DFT results

Calculations on the band of the Si-O stretch of O bonded to Hf and Si (mixed with the antisymmetric Hf-O stretch of O bonded to Hf and Si; the 2nd highest in wavenumber of 3 such; one mode per cell) at the reacting site after the step O-H* + (O)2HfCl2* → (O)3HfCl* + HCl (earlier: HfCl4 binds at O-H and loses Cl as HCl, then the grafted group loses Cl as HCl to another O-H) on amorphous SiO₂ with 4.1 OH/nm² (lateral cell size 1.5 nm²) with r2SCAN+rVV10 (remark: such values missed their lab check in r2SCAN+rVV10; one small patch, and a learned potential made the glass; the product may have lower forms) yield a harmonic frequency of 996 cm⁻¹ and a harmonic frequency with H replaced by D of 996 cm⁻¹.

Calculations on gaseous Ru(allyl)I(CO) (name: (allyl)(carbonyl)iodoruthenium) with binary-encounter-Bethe (BEB) theory on Hartree-Fock orbitals with an ωB97M-V threshold (remark: not checked against measurements; Hartree-Fock's electronic state may differ from DFT's) yield a total electron impact ionisation cross-section at 10 eV of 0.650 Å², a total electron impact ionisation cross-section at 12 eV of 2.01 Å², a total electron impact ionisation cross-section at 15 eV of 4.51 Å², a total electron impact ionisation cross-section at 20 eV of 8.42 Å², a total electron impact ionisation cross-section at 30 eV of 14.2 Å² and a total electron impact ionisation cross-section at 50 eV of 18.7 Å².